According to r2SCAN, Mn3As4O6F6 in I-43m has a largest atomic spin magnetic moment of 4.590 μB.

According to LDA, Mn2AsCl in P4mm (under biaxial strain of -1.2% in the (001) plane) has a largest atomic spin magnetic moment of 3.167 μB.

According to r2SCAN, cubic dipotassium hexabromorhenate (under biaxial strain of -1.2% in the (001) plane) (remark: not the ground state) has a largest atomic spin magnetic moment of 2.514 μB, an energy relative to the unstrained structure of 0.786 meV per atom and an average in-plane stress (tensile positive) of -0.302 GPa.

According to r2SCAN, Rb2Fe3HfF12 in C2/m has a largest atomic spin magnetic moment of 3.700 μB.

At the PBE level, ordered Ba0.5Sr0.5MnO3 in P-6m2 (in the ferromagnetic phase) shows a largest atomic spin magnetic moment of 2.724 μB.

At the PBEsol level, CaMn2As2 in P-3m1 (+2% biaxial strain parallel to (0001), zero out-of-plane strain) shows a largest atomic spin magnetic moment of 3.604 μB.

According to HSE06, KFeZr2O6 in Amm2 (remark: not the ground state) has a largest atomic spin magnetic moment of 3.792 μB.

According to PBE+U, MnGa4O7 in Cmcm has a largest atomic spin magnetic moment of 4.640 μB.